Simulation summary

crystal, symmetry, method, result
Na4U3MoN8, R-3m, DFT (r2SCAN), magnitude of the spin contribution to the molybdenum magnetic moment in the presence of SOC 1.41 μB
Cd2NpMoO8, Cmmm, r2SCAN+U, magnitude of the spin contribution to the neptunium magnetic moment in the presence of SOC 0.87 μB
AcUZrS6, P-31c, r2SCAN+rVV10, magnitude of the spin contribution to the uranium magnetic moment in the presence of SOC 1.07 μB
Tl3Bi2MnSe6, C2/m, r2SCAN+rVV10, magnitude of the spin contribution to the manganese magnetic moment in the presence of SOC 4.15 μB; net spin moment μS from a spin-orbit calculation 4.13 μB per formula unit
Sc5Co2Pt, I4/mcm, DFT (r2SCAN), magnitude of the spin contribution to the scandium magnetic moment in the presence of SOC 0.13 μB; magnitude of the spin contribution to the cobalt magnetic moment in the presence of SOC 0.64 μB; net spin moment μS from a spin-orbit calculation 0.06 μB per formula unit
SrCoWO6, C2, r2SCAN+U, magnitude of the spin contribution to the cobalt magnetic moment in the presence of SOC 0.97 μB
Ba2NiUO6, Fm-3m, r2SCAN+U, magnitude of the spin contribution to the nickel magnetic moment in the presence of SOC 1.69 μB; net spin moment μS from a spin-orbit calculation 1.99 μB per formula unit
MgMnPt2, P4/mmm, DFT (r2SCAN), magnitude of the spin contribution to the manganese magnetic moment in the presence of SOC 4.04 μB
BiCuTeO6, P42nm, r2SCAN+U, magnitude of the spin contribution to the copper magnetic moment in the presence of SOC 0.73 μB
MnAu6In, C2/m, DFT (r2SCAN), magnitude of the spin contribution to the manganese magnetic moment in the presence of SOC 4.34 μB; net spin moment μS from a spin-orbit calculation 4.47 μB per formula unit
HgFeHF6, P1, r2SCAN+U, magnitude of the spin contribution to the iron magnetic moment in the presence of SOC 4.00 μB
C6H18O6OsP3S6, C2/c, r2SCAN+rVV10, magnitude of the spin contribution to the osmium magnetic moment in the presence of SOC 0.55 μB; net spin moment μS from a spin-orbit calculation 0.95 μB per formula unit